## HfZrO4 (I4_1/a, no. 88)
rev-vdW-DF2 results
relative energy vs. the Pc polymorph: 16.95 meV/atom

## VNbO4 (Cmmm)
SCAN results
remark: doubtful: it includes the strain energy of another functional's geometry
relative energy vs. the Pc polymorph: 37.39 meV/atom